CsSrSb in P4/nmm
functional: HSEsol
calculated bandgap: 1.92 eV

orthorhombic MgBeH₄ in C222₁
functional: r²SCANh
calculated bandgap: 5.90 eV

orthorhombic Sr₃Zr₂O₅(O₂)₂ in Cmc2₁
functional: r²SCAN+rVV10
calculated bandgap: 4.02 eV

tetragonal HfNi₂ZnSb₂ in I4̄2d
functional: r²SCAN
calculated bandgap: 0.00 eV

tetragonal V₅Mn₂Sn in I4/mmm
functional: r²SCAN
calculated bandgap: 0.00 eV

orthorhombic Li₂MgO₂ in Fdd2
functional: r²SCANh
calculated bandgap: 5.63 eV

hexagonal ScZn₃P₃ in P6₃/mmc
functional: HSE06
calculated bandgap: 0.86 eV

LuSCl in Pmmn
functional: HSE06
calculated bandgap: 3.93 eV

tetragonal Pb₂PaO₄Cl in P4/mmm
functional: HSE06
calculated bandgap: 3.34 eV

RbNiSnO4 in P21/m
functional: r²SCAN
calculated bandgap: 0.39 eV

Cs2ZrWN4 in I-4
functional: HSE06
calculated bandgap: 2.99 eV

K2CuTaSe4 in Fddd
functional: HSE06
calculated bandgap: 2.39 eV